Computed values

Within r2SCAN, Sm2CuIn3 (P3m1) is found to have a density of 7.96 g/cm³, an energy above competing phases of 4 meV/atom and a states at Fermi level of 0.14 per eV per atom.

Y6Al3O (Cmc2_1) was studied in r2SCAN, where its density equals 4.09 g/cm³, its energy above competing phases equals 87 meV/atom, its cohesive energy equals 4.69 eV/atom and its states at Fermi level equals 0.68 per eV per atom.

ThOs4B4 (P4_2/n) was studied in r2SCAN, where its density equals 14.91 g/cm³, its energy above competing phases equals -47 meV/atom, its cohesive energy equals 7.50 eV/atom and its states at Fermi level equals 0.05 per eV per atom.

Within r2SCAN, RePt8Ga7Sn8 (F-43m) (NM calculation) is found to have a density of 11.10 g/cm³, a cohesive energy of 4.56 eV/atom and a states at Fermi level of 0.303 per eV per atom.

ZrNb2C3 (Immm) was studied in r2SCAN, where its density equals 7.35 g/cm³, its energy above competing phases equals 16 meV/atom, its cohesive energy equals 7.67 eV/atom and its states at Fermi level equals 0.31 per eV per atom.

anatase-type ZrO2 was studied in r2SCAN, where its density equals 4.75 g/cm³, its energy above competing phases equals 48 meV/atom and its cohesive energy equals 7.48 eV/atom. In experiments on ZrO2 (P21/c), the cohesive energy is 7.59 eV per atom (atomization enthalpy at 298 K, from measured heats, thermochemical cycle). In experiments on ZrO2 (phase not stated), the density is 5.89 g/cm³.

Within r2SCAN, ZrSiSe (P4/nmm) is found to have a density of 5.84 g/cm³, an energy above competing phases of -87 meV/atom, a cohesive energy of 5.50 eV/atom and a states at Fermi level of 0.08 per eV per atom. Experimentally, ZrSiSe (P4/nmm) has a density of 5.98 g/cm³ (tetragonal, X-ray density).

LiCr2B6 (P6/mmm) was studied in PBEsol, where its density equals 4.36 g/cm³, its energy above competing phases equals 19 meV/atom and its states at Fermi level equals 0.17 per eV per atom.

LaMn2GeN (Cmcm) was studied in r2SCAN+rVV10, where its density equals 6.78 g/cm³, its energy above competing phases equals -102 meV/atom and its cohesive energy equals 4.92 eV/atom.

MgMn3O4 (Pm-3m) was studied in r2SCAN+U, where its density equals 4.95 g/cm³ and its energy above competing phases equals 26 meV/atom.

Within r2SCAN, PrPt5 (P6/mmm) is found to have a density of 16.68 g/cm³, an energy above competing phases of -70 meV/atom and a states at Fermi level of 0.66 per eV per atom.

FeCrTeO6 (P4_2nm) was studied in r2SCAN+U, where its density equals 5.76 g/cm³ and its energy above competing phases equals 2 meV/atom.

Ti4SnO10 (P1) (NM calculation) was studied in r2SCAN, where its density equals 4.82 g/cm³ and its cohesive energy equals 6.37 eV/atom.

Within r2SCAN+rVV10, Ag32Sn7IrSe32 (Cm) is found to have a density of 6.74 g/cm³, an energy above competing phases of 56 meV/atom, a cohesive energy of 3.23 eV/atom and a states at Fermi level of 0.00 per eV per atom.

Gd6FeBi2 (P-62m) was studied in r2SCAN, where its density equals 8.99 g/cm³, its energy above competing phases equals -13 meV/atom, its cohesive energy equals 4.26 eV/atom and its states at Fermi level equals 0.63 per eV per atom.

Sc8Ga7IrF48 (R-3) (no spin) was studied in r2SCAN+U, where its density equals 3.79 g/cm³.